Calculated properties

Formula  Space group  Case  Functional  Remark  Huang-Rhys parameter for charge state +2, from the relaxed geometry of charge state +1  ħΩ (charge +2, +2/+1 configuration coordinate) [meV]  Huang-Rhys parameter for charge state +1, from the relaxed geometry of charge state +2  ħΩ (charge +1, +2/+1 configuration coordinate) [meV]  PL FWHM (0 K, electron capture, initial charge +2) [eV]  Free-to-bound emission linewidth at 0 K (hole capture in charge state +1) [eV]
α-quartz silicon dioxide  P3$_{2}$21  defect pair of P incorporated on the Si sublattice and C incorporated on the O sublattice (P$_{\mathrm{Si}}$–C$_{\mathrm{O}}$), N↑ − N↓ equivalent to 1 μB at q = +2 and 2 μB at q = +1, higher-lying local minimum at q = +1  DD-r²SCAN  one charge is never the lowest (negative U); it has rearranged away from the named sites; the pair isn't bound at some charges; one vibration describes it poorly; such values missed their lab check  78  25  200  16  0.59  0.51